At the HSE06 hybrid DFT level, substitutional technetium on the silicon site (TcSi) in beta-Si3N4 (charge 0, spin 1/2, about Cs symmetry, nucleus: Si with 4 N at 1.72 to 1.73 Å, 5.32 Å from the atom with the most spin, mean of 2 alike) (remark: the isotropic part lacks core polarization) shows a ²⁹Si isotropic hyperfine coupling constant of -2.34 MHz and an A_dip(²⁹Si) (A∥ = A_iso + 2A_dip) of -0.28 MHz.
At the LAK on r2SCAN geometries level, a Zn atom (bonded to 5 O; 3.15 Å from the defect) at an O vacancy holding one H (charge -1; as H on metal; the missing O was bonded to 3 In and 1 Zn; nearest metals In at 2.0 Å, In at 2.0 Å, Zn at 2.3 Å, In at 2.7 Å and Zn at 3.2 Å) in a-In–Ga–Zn–O with cation ratio In:Ga:Zn = 4:2:3 (remark: such values missed their lab check; a learned potential made the glass; it may ionize in a larger cell; metals trap two of the electrons, and in HSE06 such forms are almost never as stable as charge +1; the sign means little, as η is near 1) shows a ⁶⁷Zn NMR quadrupolar coupling parameter C_Q of 14.1 MHz.
According to HSE06 hybrid DFT, substitutional silver on the titanium site (AgTi) in rutile TiO2 (charge -2, spin 1/2, about C2h symmetry, nucleus: Ti with 6 O at 1.85 to 2.00 Å, 3.58 Å from the atom with the most spin, mean of 4 alike) (remark: hardly checked against measurements for such a metal) has a ⁴⁷Ti principal hyperfine coupling constant (smallest in magnitude) of -0.18 MHz, a ⁴⁷Ti hyperfine matrix eigenvalue with the second-largest absolute value of 0.27 MHz, a largest-magnitude principal value of the ⁴⁷Ti hyperfine tensor of 0.71 MHz and a core spin-polarisation contribution to the ⁴⁷Ti Fermi contact term of 0.39 MHz.
At the r2SCAN meta-GGA level, the nitrogen–vacancy complex (NO–VO) in alpha-Al2O3 (space group R-3c) (charge +3, C2 symmetry, local vibrational mode: the only one) shows a proportion of the vibrational mode's kinetic energy localised on the nitrogen of the defect of 0.80, a fraction of the mode's kinetic energy on an Al atom 1.80 Å from the defect's N (larger fraction of 2 such atoms) of 0.09, a fractional contribution to the mode's kinetic energy from the smaller contributor of 2 aluminum atoms 1.80 Å from the defect's nitrogen of 0.09 and a polar angle θ of the displacement relative to c (defect N) of 1 deg.
According to HSE06-D3(BJ)//r2SCAN+rVV10, the reaction O-VOCl2* + H2O + H2O → O-VOCl(OH)* + HCl + H2O (co-reactant's ligand exchange; following O-H* + VOCl3 → O-VOCl2* + HCl; the grafted V is bonded to one O of the surface) on OH-terminated α-cristobalite SiO2(101), 4.9 single SiOH/nm² (1.63 nm² cell) (remark: r2SCAN+rVV10 missed its lab check on barriers) has an activation energy with respect to the adsorbed reactant of 0.71 eV, a transition state energy with respect to the isolated reactants of -0.47 eV, a reverse activation energy from the adsorbed products of 0.14 eV and a maximum uphill energy along the full pathway through desorption, from any state to any later one of 1.29 eV.
According to r2SCAN on r2SCAN+rVV10 geometries, one NH3 molecule in Si52N56H16 supercell representing Si-rich amorphous SiN:H with 13 at% H (at one cell's bottleneck, in a ring of 8 Si and 7 N atoms, centred 1.47 Å from the nearest atom of the undisturbed glass, closest contact H to H 1.57 Å) (remark: not checked against measurements; the glass is a bond-switching model; for the intact gas, which may also react with the glass; one of the path's saddles is unconfirmed, so the barrier may be too low; a lower path may be missing) has a permeation barrier (highest point on the lowest-barrier path through the glass, relative to the free gas) of 3.45 eV and a percolation barrier for diffusion through the glass, measured from the deepest site of 3.81 eV.
According to LAK on r2SCAN geometries, an In atom (bonded to 5 O; 3.74 Å from the defect) at an O vacancy (charge 0; the missing O was bonded to 3 In and 1 Zn; nearest metals In at 1.6 Å, Zn at 1.8 Å, In at 2.0 Å, In at 2.9 Å and In at 3.7 Å) in a-InZnO (In:Zn = 2:1) (remark: such values missed their lab check, which had only other elements; a learned potential made the glass; includes a lasting rearrangement of the glass; the sign means little, as η is near 1) has a ¹¹⁵In NMR quadrupolar coupling parameter C_Q of -200 MHz.
According to PBEsol on rescaled r2SCAN geometries, a freestanding (100) thin film (t = 1.28 nm) of NiSi (nickel silicide) (space group Pnma) (20 atomic layers, both faces Si-terminated and cut 0.87 Å above the next Ni layer, with 5.4 O atoms/nm² adsorbed in an ordered layer on the top face, 300 K, current along [001]) (remark: not checked against measurements) has a ballistic Landauer conductance per unit width at μ − EF = -0.2 eV of 5.21 G₀/nm, a ballistic Landauer conductance per unit width at μ − EF = -0.1 eV of 5.22 G₀/nm, a ballistic Landauer conductance per unit width at μ − EF = +0.1 eV of 5.05 G₀/nm and a ballistic Landauer conductance per unit width at μ − EF = +0.2 eV of 4.97 G₀/nm.
At the r2SCAN-D4/SMD//B3LYP-D4 level, aqueous-phase rupture of the Si-H bond of the Si model Si(SiH3)F2-H by OH⁻ accompanied by N(CH3)4⁺ (3 further explicit waters, etchant at 1 mol/L, its parts already together, associative path) (remark: this method missed its lab check; another path, with a much lower barrier, may be taken instead) shows a Gibbs energy of activation at 25 °C taken as the largest increase from the reactants or any preceding minimum of 49.1 kJ mol⁻¹ and a log10 of the Eyring rate constant per bond (s⁻¹) at 25 °C and 1 M preassociated etchant of 4.2.
According to DD-PBE0 on HSE06 geometries, S on N's site next to a vacancy of N in BN (space group F-43m) (charge +1, spin 1/2, about Cs symmetry, nucleus: N with 4 B at 1.54 to 1.56 Å, 3.15 Å from the atom with the most spin, mean of 2 alike) (remark: a lower, rearranged state exists) has a ¹⁴N isotropic hyperfine coupling constant of 9.86 MHz, a dipolar hyperfine coupling T of ¹⁴N (A∥ = A_iso + 2T) of 1.20 MHz, a ¹⁴N NQCC of -0.22 MHz and a Voronoi spin population of the atom of 0.020 electrons.
According to r2SCAN meta-GGA, osmium diffusing interstitially in V2N (vanadium nitride) (space group P-31m) (remark: not checked against measurements) has an activation energy for migration within the (001) plane of 2.31 eV, a migration barrier in all three dimensions of 3.03 eV and a formation energy of the highest transition state for Os migration, referenced to bulk Os of 7.76 eV.
According to PBEsol on rescaled r2SCAN geometries, one Br atom captured by the Ti monovacancy in intermetallic TiAl3 (space group I4/mmm) (remark: not checked against measurements) has a log10 of the vacancy concentration per host atom required to trap 50% of the Br at 100 °C of -50.3, a log10 of the vacancy concentration per host atom required to trap 50% of the Br at 400 °C of -27.9 and a log10 of the vacancy concentration per host atom required to trap 50% of the Br at 800 °C of -17.6.